- orthorhombic Zr3O (#65): DFT (r2SCAN) net spin moment 0.00 μ_B/atom
- cubic In3Pt12Mn (#229): DFT (r2SCAN) G-modulus 69 GPa, elastic modulus 187 GPa
- monoclinic BiCd4O10B3 (#8): DFT (r2SCAN) theoretical band gap 2.72 eV
- C15 Pd2Ca (210) (#227): DFT (r2SCAN) surface energy per unit area 1.31 J m⁻²
- hexagonal Be2Ni3Dy (#191): DFT (r2SCAN) G-modulus 84 GPa, elastic modulus 212 GPa
- monoclinic ordered CuGaTe1.5S0.5 (#5): hybrid DFT (HSE06) theoretical minimum vertical gap between the valence and conduction bands 1.42 eV, theoretical band gap with SOC 1.26 eV
- orthorhombic Au2SrGeSe4 (001) (#23): r2SCAN+rVV10 valence band maximum below the vacuum level 5.79 eV
- cubic CdBa (#221): DFT (r2SCAN) ρ 5.45 g/cc, E_hull (compound itself excluded from the hull) -24 meV/atom, cohesive energy per atom 1.90 eV/atom, DOS at E_F 0.71 per eV per atom
- hexagonal Ta3PbS6 (0001) (#193): DFT (r2SCAN) work function φ 3.67 eV
- tetragonal WTi4C5 (#87): anisotropic Eliashberg theory in r2SCAN anisotropic Eliashberg T_c (r2SCAN) 3.1 K
- orthorhombic GaCa4Si3 (#25): DFT (r2SCAN) formation energy -0.61 eV/atom
- Y2CuTe (Cmcm): DFT (r2SCAN) (remark: without scattering by electrons; metallic, and in good metals electrons carry most of the heat; the lattice part leaves out scattering by electrons, so may be too high) r2SCAN phonon thermal conductivity in the a direction at 300 K from Boltzmann transport theory 3.19 W/mK, lattice thermal conductivity along the b axis at 300 K (BTE, r2SCAN) 1.46 W/mK, κ_L,c(300 K) from DFT (r2SCAN) + phonon BTE 4.01 W/mK, mean κ_lat at 300 K with no phonon–isotope scattering (r2SCAN phonon BTE) 2.91 W/mK, r2SCAN Boltzmann-transport lattice thermal conductivity κ_l along the best-conducting direction at 300 K 4.01 W/mK